Relaxed structures from a DFT study of a free-standing (100) film of 6 cation layers cut from polar orthorhombic (Pca21) ZrO2; polar axis c, at +3% biaxial strain, bare

They can include metastable forms, forms that only their symmetry keeps from distorting, and reference structures, such as a clean host or a free molecule. Many lattices were held, and may come from another functional. Learned potentials proposed many of the starting structures, and made any amorphous part.

A film (24 O and 12 Zr atoms), relaxed in r2SCAN+rVV10:
36
Lattice="5.2141 0 0 0 5.2372 0 0 0 29.1" pbc="T T F"
O 5.038 0.591 6.987
O 2.431 3.21 6.987
Zr 3.684 1.951 7.839
Zr 1.077 4.569 7.839
O 2.573 0.448 8.667
O 5.18 3.066 8.667
O 0.265 0.131 9.709
O 2.872 2.75 9.709
Zr 1.784 1.269 10.571
Zr 4.391 3.887 10.571
O 0.301 2.436 11.462
O 2.908 5.055 11.461
O 2.705 2.211 12.345
O 0.098 4.829 12.345
Zr 3.816 0.699 13.267
Zr 1.208 3.317 13.268
O 5.126 2.047 14.187
O 2.52 4.665 14.186
O 2.496 2.068 14.919
O 5.104 4.686 14.919
Zr 1.148 0.754 15.839
Zr 3.755 3.372 15.838
O 0.043 2.255 16.763
O 2.65 4.873 16.762
O 2.85 2.478 17.641
O 0.243 5.098 17.642
Zr 4.332 1.31 18.534
Zr 1.725 3.928 18.534
O 2.823 0.163 19.399
O 0.216 2.782 19.399
O 5.143 0.468 20.428
O 2.536 3.087 20.427
Zr 1.047 1.965 21.259
Zr 3.654 4.583 21.259
O 2.401 0.606 22.113
O 5.009 3.225 22.113

A film (24 O and 12 Zr atoms), relaxed in r2SCAN+rVV10:
36
Lattice="5.2141 0 0 0 5.2372 0 0 0 29.2" pbc="T T F"
O 2.874 2.079 7.013
O 0.309 4.859 7.206
Zr 1.629 3.348 7.89
Zr 4.209 0.848 8.049
O 2.868 4.69 8.674
O 0.099 2.426 8.94
O 2.608 2.292 9.625
O 5.046 0.051 9.911
Zr 3.73 3.778 10.502
Zr 1.111 1.381 10.765
O 2.449 5.101 11.359
O 0.017 2.919 11.686
O 2.665 2.674 12.225
O 0.246 0.492 12.545
Zr 1.592 4.231 13.149
Zr 4.172 1.81 13.422
O 2.83 0.323 14.073
O 0.121 3.288 14.328
O 2.686 3.11 14.871
O 5.118 0.792 15.131
Zr 1.199 2.149 15.944
Zr 3.816 4.669 15.885
O 2.413 0.664 16.733
O 4.922 3.182 16.921
O 2.218 3.126 17.62
O 4.785 0.372 17.728
Zr 3.382 1.676 18.515
Zr 0.734 4.228 18.62
O 2.225 0.236 19.374
O 4.908 2.703 19.5
O 2.543 2.528 20.423
O 5.186 5.034 20.505
Zr 1.439 1.001 21.261
Zr 4.051 3.567 21.329
O 2.699 4.985 22.109
O 0.087 2.305 22.187
